DFT results

MgO (Fm-3m), Ga on Mg's site, charge 0, spin 1/2, about Oh symmetry, nucleus: Mg with 6 O at 2.06 to 2.11 Å, 4.24 Å from the atom with the most spin, mean of 6 alike by DD-PBE0 on HSE06 geometries (remark: this charge is never the stable one) -> CQ(²⁵Mg) -2.20 MHz, spin density integrated over the atom's Voronoi cell 0.009 electrons
4H-carborundum, pair made of a Mg-for-Si substitution and a Ga-for-Si substitution, 4H polytype, charge -1, spin 1, on the hexagonal site of Si and the quasi-cubic site of Si, about C1 symmetry, nucleus: Mg with 4 C at 2.06 to 2.16 Å, part of the defect, 2.11 Å from the atom with the most spin by r2SCAN on HSE06 geometries (remark: the ground state is unsure) -> CQ(²⁵Mg) -12.3 MHz, spin density integrated over the atom's Voronoi cell 0.102 electrons
m-zirconium oxide, pair made of a N-for-O substitution and a Mg-for-Zr substitution, charge 0, spin 1/2, on the O site with 3 Zr at a mean 2.09 Å, about C1 symmetry, nucleus: Mg with 6 O at 2.01 to 2.30 Å and 1 N at 2.39 Å, part of the defect, 2.39 Å from the atom with the most spin by PBEsol on HSE06 geometries -> CQ(²⁵Mg) 4.95 MHz, spin density integrated over the atom's Voronoi cell 0.015 electrons